DFT results

Q: What does LDA give for the Ni-In compound Ni$_4$In (Imma)?
A: The N(E) within ~0.2 eV of E$_F$ is 1.213 states/eV per atom, the spin polarization near the Fermi level is -26.43 % and the maximum atom-resolved spin moment is 0.239 Bohr magnetons.

Task: estimate the LDA result for AuPTe (Cm) (remark: doubtful: the k-mesh, or the interpolation on it, may be too coarse).
Answer: N(E) within ~0.2 eV of E$_F$ 0.311 states/eV per atom

Task: estimate the PBEsol result for BaSrRhPb (R3m).
Answer: N(E) within ~0.2 eV of E$_F$ 1.042 states/eV per atom

Task: estimate the r2SCAN+rVV10 result for HBr (Fm-3m) (at 1.5 GPa).
Answer: N(E) within ~0.2 eV of E$_F$ 0.392 states/eV per atom and avg. Fermi velocity v$_F$ 3.924 10⁵ m/s

Task: estimate the r2SCAN result for Pt4NiAl2Ru3 (Amm2) (on the lattice of Pt4NiAl2Co3).
Answer: N(E) within ~0.2 eV of E$_F$ 0.932 states/eV per atom

Task: estimate the LDA+SOC result for C15 ZrCr$_2$ (+3% (111) biaxial strain).
Answer: N(E) within ~0.2 eV of E$_F$ 0.713 states/eV per atom

Task: estimate the r2SCAN result for the W-Ni compound WNi$_7$ (P$\bar{6}$m2) (+3% [1$\bar{1}$00] uniaxial strain, lateral dimensions fixed).
Answer: N(E) within ~0.2 eV of E$_F$ 0.961 states/eV per atom, energy difference ΔE with respect to the unstrained lattice 10.67 meV atom⁻¹ and σ$_{uniaxial}$ (tensile > 0) 10.28 GPa

Q: What does rMS-RPBEl give for the Mo-Pt-Co compound Mo$_3$Pt$_3$Co$_2$ (Pmm2) (+3% shear, axes [001] and [100])?
A: The N(E) within ~0.2 eV of E$_F$ is 0.801 states/eV per atom, the spin polarization near the Fermi level is -15.35 % and the maximum atom-resolved spin moment is 1.706 Bohr magnetons.